Crystal & Symmetry & Case & Theory & Remark & ΔE relative to the R3m configuration [meV per atom] \\
\hline
K3RbSeTe4 & Ima2 & - & PBE & - & -0.876 \\
tetragonal Al$_2$NP & P-4m2, no. 115 & Pm ordered phase, 67% dissimilar pairs & AM05 & doubtful: it includes the strain energy of another functional's geometry & -56.53 \\
In2PAs & P-4m2 & - & HSE06 & doubtful: it includes the strain energy of another functional's geometry & -1.261 \\
tetragonal B$_2$NP & P-4m2, no. 115 & Pm ordered phase, 67% dissimilar pairs & r2SCAN & doubtful: it includes the strain energy of another functional's geometry & -25.11 \\
rhombohedral Rb$_2$CdSeSO$_6$ & R-3m, no. 166 & R-3m ordered phase, 0% dissimilar pairs & MACE-MPA-0+D3(BJ) (machine-learned potential) & - & 0.495 \\
Ga2PSb & Ima2 & - & LDA & doubtful: it includes the strain energy of another functional's geometry & -6.275 \\
orthorhombic ordered Cd$_{0.5}$Hg$_{0.5}$S & Ima2, no. 46 & - & PBEsol & - & 0.128 \\
SbAs & P2/m & - & LDA & doubtful: it includes the strain energy of another functional's geometry & 33.64 \\
rhombohedral Mg$_4$Zn$_3$O$_7$ & R-3m, no. 166 & R-3m ordered phase, 29% dissimilar pairs & rigid-ion Morse (force field) & - & -0.001 \\
orthorhombic ordered AlP$_{0.5}$Sb$_{0.5}$ & Ima2, no. 46 & - & PBEsol & - & -7.334 \\
cubic ordered In$_{0.5}$Al$_{0.5}$P & F-43m, no. 216 & - & SevenNet-l3i5 (machine-learned potential) & - & 0.461 \\
orthorhombic ordered Ga$_{0.5}$Al$_{0.5}$As & Ima2, no. 46 & - & PET-MAD-S 1.6 (machine-learned potential) & - & 0.298 \\